Computed values

compound & space group & theory & optical reflectivity R at 450 nm [%] & optical reflectivity R at 550 nm [%] & optical reflectivity R at 633 nm [%] & optical reflectivity R at 650 nm [%] \\
\hline
tetragonal La$_{2}$Cu$_{4}$AuSn$_{3}$ & P$\bar{4}$m2, #115 & DFT (r2SCAN) & 46 & 50 & 52 & 53 \\
monoclinic Hf$_{4}$BTe$_{5}$ & C2/m, #12 & r2SCAN+rVV10 & 33 & 33 & 39 & 40 \\
tetragonal La$_{2}$Rh$_{3}$IrP$_{4}$ & P$\bar{4}$m2, #115 & DFT (r2SCAN) & 41 & 45 & 49 & 49 \\
rhombohedral perovskite LaMnO$_{3}$ & - & r2SCAN+U & 10 & 3 & 22 & 24 \\
tetragonal Y$_{2}$MgAu$_{4}$Al$_{3}$ & P$\bar{4}$m2, #115 & DFT (r2SCAN) & 42 & 59 & 64 & 66 \\
Ti4SbAsN2 & P-6m2 & DFT (r2SCAN) & 49 & 53 & 55 & 55 \\
hexagonal BaAg$_{5}$ & P6/mmm, #191 & DFT (r2SCAN) & 62 & 72 & 74 & 74 \\
tetragonal Fe$_{2}$PtGa & P4/mmm, #123 & DFT (r2SCAN) & 50 & 56 & 59 & 60 \\
tetragonal Ni$_{2}$RhZnN & P4/mmm, #123 & DFT (r2SCAN) & 31 & 46 & 48 & 49 \\
monoclinic SrV$_{2}$SbO$_{8}$ & C2/m, #12 & r2SCAN+U & 11 & 15 & 11 & 10 \\
high-temperature cubic Ni$_{3}$Sn & - & DFT (r2SCAN) & 40 & 49 & 54 & 54 \\
tetragonal BaPd$_{8}$P$_{4}$ & I4/m, #87 & DFT (r2SCAN) & 41 & 57 & 60 & 61 \\
orthorhombic La$_{5}$NiAu$_{2}$ & Pbam, #55 & DFT (r2SCAN) & 48 & 64 & 65 & 65 \\
SrCa4Au5 & P4/mmm & DFT (r2SCAN) & 41 & 34 & 59 & 63 \\
rhombohedral Sc$_{4}$PdPt$_{2}$Au & R$\bar{3}$m, #166 & DFT (r2SCAN) & 19 & 42 & 60 & 62 \\
LaSnS & P4/nmm & r2SCAN+rVV10 & 34 & 35 & 45 & 49 \\
La3Rh2Au2Ge4 & Immm & DFT (r2SCAN) & 45 & 43 & 46 & 46 \\
monoclinic Rh$_{2}$PdSn$_{4}$ & C2/m, #12 & DFT (r2SCAN) & 49 & 52 & 57 & 58 \\
tetragonal Li$_{2}$Mg$_{2}$NiIrSn$_{2}$ & P$\bar{4}$m2, #115 & DFT (r2SCAN) & 32 & 39 & 45 & 45 \\
monoclinic Ca$_{3}$Sc$_{2}$HfAs$_{6}$ & C2/m, #12 & DFT (r2SCAN) & 30 & 36 & 37 & 37 \\
orthorhombic LaZnIn$_{2}$ & Cmcm, #63 & DFT (r2SCAN) & 60 & 59 & 60 & 60 \\
rhombohedral Ta$_{2}$V$_{3}$Ru & R$\bar{3}$m, #166 & DFT (r2SCAN) & 61 & 63 & 64 & 63 \\
hexagonal Sr$_{2}$NiAuAs$_{2}$ & P$\bar{6}$m2, #187 & DFT (r2SCAN) & 33 & 37 & 31 & 31 \\
orthorhombic Y$_{3}$GaTe$_{2}$ & Immm, #71 & r2SCAN+rVV10 & 34 & 34 & 37 & 38 \\
rhombohedral La$_{4}$ON$_{2}$ & R$\bar{3}$m, #166 & r2SCAN+rVV10 & 17 & 25 & 41 & 44 \\
orthorhombic Li$_{3}$Au$_{5}$ & Cmmm, #65 & DFT (r2SCAN) & 58 & 69 & 79 & 80 \\
monoclinic YPt$_{2}$Al$_{3}$ & C2/m, #12 & DFT (r2SCAN) & 39 & 55 & 66 & 67 \\
orthorhombic NiSbAs & Pmn2$_{1}$, #31 & DFT (r2SCAN) & 61 & 60 & 60 & 60 \\
cubic SrNiSi & P2$_{1}$3, #198 & DFT (r2SCAN) & 56 & 57 & 53 & 53 \\
rhombohedral LaY$_{2}$Ag$_{2}$Al$_{7}$ & R$\bar{3}$m, #166 & DFT (r2SCAN) & 56 & 59 & 59 & 60 \\
cubic Mg$_{3}$Pd$_{2}$Ga & Fd$\bar{3}$m, #227 & DFT (r2SCAN) & 63 & 68 & 67 & 66 \\
tetragonal RhPd$_{2}$Cu$_{9}$ & P4/mmm, #123 & DFT (r2SCAN) & 56 & 60 & 64 & 64 \\